First-principles data

| crystal | symmetry | system | method | result |
|---|---|---|---|---|
| Nb2Fe3Ni | R-3m | spins parallel | AM05 | cell volume per atom 12.5 Å³ per atom |
| TaPt8 | I4/mmm, No. 139 | - | BEEF-vdW | computed bandgap energy 0.00 eV |
| ordered RuSi0.75Ge0.25 | R3, No. 146 | uniaxial ε_[1-100] = +2.4%, ε⊥ = 0 | DFT-r2SCAN | computed bandgap energy 0.19 eV |
| PbSn2S3 | P-3m1, No. 164 | under uniaxial strain of -0.75% in the [1-100] direction | DFT-r2SCAN | lattice constant a 4.127 Å; cell length c 10.19 Å; ρ 5.946 g/cm3; mean distance to the closest neighbouring atom 2.914 Å; shortest S–neighbor distance in the first coordination shell 2.902 Å; longest S–neighbour distance in the first coordination sphere 2.977 Å |